Calculated properties

r²SCAN gives CdSn2ZnO4 in No. 25 a mean electron mass of 0.43 m_e.
DFT-LDA predicts that YAlO3 in Imma has a mean electron mass of 0.78 m_e.
DFT-LDA predicts that TiSi2O6 in No. 21 (biaxial ε∥ = -1.2%, (100) plane) (remark: doubtful) has a mean electron mass of 2.62 m_e.
LAK gives TiZrO4 in No. 166 a mean electron mass of 1.13 m_e.
r²SCAN gives SnSiGe2O8 in No. 2 (biaxial ε∥ = +1%, (001) plane) a mean electron mass of 0.28 m_e.
GGA-PBE predicts that Ba2LaTaO6 in No. 148 (remark: doubtful) has a mean electron mass of 0.87 m_e.
DFT-LDA predicts that In2GaAlN4 in No. 6 (+2% axial strain along [010] at fixed cross-section) has a mean electron mass of 0.12 m_e.
GGA-PBEsol predicts that SiO2 in No. 139 (P = 9 GPa) has a mean electron mass of 0.63 m_e. Experiment gives SiO2 (amorphous) an electron mass of 0.5 m_e (film, tunnelling effective mass, thermally grown thin oxide, Fowler-Nordheim tunnelling).
GGA-PBE gives B3Al2As5 in C2 a mean electron mass of 0.36 m_e.
GGA-PBE predicts that KNaH2Te2 in No. 6 (+1.2% uniaxial strain parallel to [010]) has a mean electron mass of 0.31 m_e.
DFT-LDA gives SnSi5C4Ge2 in No. 146 a mean electron mass of 0.36 m_e.
GGA-PBEsol gives a two-dimensional structure of Bi2BrICl4 a mean electron mass of 0.66 m_e.
GGA-PBEsol predicts that InAlPAs in No. 25 (-1% uniaxial strain parallel to [100]) (remark: doubtful) has a mean electron mass of 0.10 m_e.
rev-vdW-DF2 gives SbAlO3 in No. 99 (P = 0.5 GPa) a mean electron mass of 0.33 m_e.
GGA-PBEsol predicts that MgZnGe2O6 in No. 146 has a mean electron mass of 0.28 m_e.
DFT-LDA predicts that Al2GaBAs4 in No. 111 (biaxial ε∥ = +2.4%, (001) plane) has a mean electron mass of 0.22 m_e.
GGA-PBE predicts that BaSrAs4O12 in No. 10 has a mean electron mass of 0.46 m_e.
rev-vdW-DF2 gives InAl3B2N6 in No. 8 a mean electron mass of 0.45 m_e.
PBE+D3 predicts that Ge3Si3N8 in No. 44 (biaxial ε∥ = +1.5%, (001) plane) has a mean electron mass of 0.38 m_e.
mBJ predicts that Pb2NiWO6 in Fm-3m has a mean electron mass of 2.62 m_e.
TPSS predicts that a two-dimensional structure of Sn2GeSe6 has a mean electron mass of 0.30 m_e.
r²SCAN predicts that Sb6C5O5 in No. 8 has a mean electron mass of 0.39 m_e.
GGA-PBEsol predicts that InAlSb2 in No. 156 (-1% uniaxial strain parallel to [11-20]) has a mean electron mass of 0.04 m_e.
GGA-PBE gives ScInN2 in No. 156 a mean electron mass of 0.22 m_e.